First-principles data

binary-encounter-Bethe (BEB) theory on G0W0 levels//ωB97X-D3(BJ) gives gaseous GeMe3(OtBu) (name: (tert-butoxy)trimethylgermane) (remark: not checked against measurements) a Maxwellian-averaged ionization rate coefficient at an electron temperature of 2 eV of 5.1e-16 m³/s, a Maxwellian-averaged ionization rate coefficient at an electron temperature of 3 eV of 4.6e-15 m³/s, a Maxwellian-averaged ionization rate coefficient at an electron temperature of 5 eV of 3.3e-14 m³/s and a Maxwellian-averaged ionization rate coefficient at an electron temperature of 10 eV of 1.8e-13 m³/s.
r2SCAN predicts that substitutional sulfur complexed with substitutional gold (SSi–AuSi) in Si (N↑ − N↓ equivalent to 1 μB at q = 0 and 0 μB at q = -1) (remark: this method missed its lab check) has an E(0/−1) - E_VBM of 0.77 eV and an E_CBM - E(0/−1) of 0.00 eV.
HSE06 ΔSCF gives an N atom (bonded to 4 Ga at 1.93 to 1.97 Å; 3.2 Å from the defect's centre; 3.6 Å into the GaN from the interface at the N face (000-1) of GaN) at an N vacancy (charge +1; 3.6 Å into the GaN from the interface at the N face (000-1) of GaN) in a stack of pseudomorphic Al0.25Ga0.75N on GaN(0001) (remark: atoms' shifts narrowly missed their lab check; one small model of the interface; the alloy is an ordered stand-in) a defect-induced shift in the N 1s binding energy of the same atom of 0.41 eV.
r2SCAN gives vacancy-mediated potassium diffusion in NiSi₂ (Fm3̄m) (Si-site substitutional–vacancy pair, vacancy also on the Si site) a QTAIM (Bader) net atomic charge of K at the saddle point of 0.57 e, a K magnetic moment at the saddle point of 0 Bohr magnetons, a saddle-point relaxation volume of 9.4 Å^3, a nearest potassium-nickel distance at the transition state of 2.44 angstrom and a nearest potassium-silicon distance at the transition state of 2.80 angstrom.